Calculated properties

the reaction CH3CH2C* → CH3CHC* + H* on Si-terminated tetragonal MoSi2(112); harmonic transition-state theory on RPBE//rev-vdW-DF2 (remark: the surface itself rearranges); log10 of the backward rate constant in s⁻¹ (300 °C, per site at unit coverages) 5.2
bond scission of adsorbed SiH₂Cl that gives SiH₂* and Cl* on molybdenum (111); harmonic transition-state theory on RPBE//rev-vdW-DF2 (remark: no saddle was found on the path); log10 of the backward rate constant in s⁻¹ (300 °C, per site at unit coverages) 6.9